DFT results

r²SCAN+rVV10 with HSE06 band edges predicts that a W interstitial in 2H-WSe2 has a transition level above valence band (-1/-2) of 1.25 eV and a transition level below conduction band (-1/-2) of 0.25 eV.
r²SCAN+rVV10 gives a configurationally random alloy of Cr0.062Mo0.938Te2 (P63/mmc, hexagonal) a mean nearest neighbour distances (Mo–Te) of 2.72 Å and a mean nearest neighbour distances (Cr–Te) of 2.68 Å.
r²SCAN with HSE06 band edges gives a vacant Ge site in ordered BeGe0.5Si0.5P2 (I-4, tetragonal) (in the growth that favours it most) (remark: further charges may be stable) a formation energy with Fermi level at valence band top (charge +2) of 1.72 eV, a formation energy with Fermi level at valence band top (charge +1) of 2.00 eV, a formation energy with Fermi level at valence band top (charge 0) of 2.81 eV, a formation energy with Fermi level at valence band top (charge -1) of 4.89 eV, a formation energy with Fermi level at valence band top (charge -2) of 6.34 eV and a formation energy with Fermi level at valence band top (charge -3) of 8.23 eV.
r2SCAN predicts that the (10-11) facet of Sc3AlO6 (R-3, rhombohedral) (outermost layer half a plane of Sc, subsurface O and O, from the bulk band edges) has an electron affinity of 1.0 eV.
r²SCAN+U gives the (21-34) facet of La3MoO6 (R-3, rhombohedral) (outermost layer LaO, subsurface LaO and O) a filled surface states above valence top of 0.52 eV, an empty surface states below conduction bottom of 1.03 eV and a tensile surface stress averaged over directions of 0.1 N/m.
r2SCAN predicts that the (111) facet of Cu2FeSnS4 (P-42m, tetragonal) (outermost layer 3 S, subsurface S) has a work function of 6.0 eV.
r2SCAN gives a neutral vacant O site in witherite (BaCO3) (site 8d at 0.08 0.04 0.82, O-rich) a unrelaxed formation energy of 5.02 eV and a change of net moment of 0.0 μB.
r²SCAN+rVV10 gives Ga2Te5 (Cc) a nearest neighbours (Ga–Te) of 2.57 Å and a nearest neighbours (Te–Te) of 3.00 Å.
r²SCAN with HSE06 band edges predicts that Ca on the Al site in Ca3AlP3 (Pnma, orthorhombic) (in the growth that favours it most) (remark: further charges may be stable) has a formation energy with Fermi level in mid gap of 0.96 eV.
r2SCAN gives the (10-10) facet of Sc9Mg3O2 (P-3m1, trigonal) (outermost layer half a plane of Sc, subsurface ScMgO, 2 Sc and ScMg) a surface energy of 1.3 J/m².
r2SCAN predicts that the (100) facet of ordered Ge0.75Si0.25 (P-4m2, tetragonal) (outermost layer 2 Ge, subsurface GeSi) has a work function of 4.9 eV.
HSE06 predicts that the (100) facet of ordered SrZr0.25Ti0.75O3 (P4/mmm, tetragonal) (outermost layer ZrTi3O8, subsurface Sr4O4, from the bulk band edges) has an electron affinity of 3.8 eV.
r2SCAN gives the (101) surface of TbNi2B2C (I4/mmm) (ending in half a plane of Tb over Ni) a work function of 2.6 eV.
r²SCAN+rVV10 gives the (10-12) surface of LiBaSb (P63/mmc) (ending in LiSb over 2 Ba) a surface energy of 0.7 J/m².
r2SCAN gives the (011) surface of Ba3AlO4F (Pnma) (ending in F over Ba, from the bulk band edges) an ionization energy of 3.7 eV.
r2SCAN gives the (0001) facet of Zr5Sn3Se (P63/mcm, hexagonal) (outermost layer ZrSe (out of Zr2Se), subsurface Zr3Sn3 and, on the other side, outermost layer Zr (out of Zr2Se), subsurface Zr3Sn3) a mean surface energy of 1.44 J/m² and a mean tensile surface stress averaged over directions of 1.0 N/m.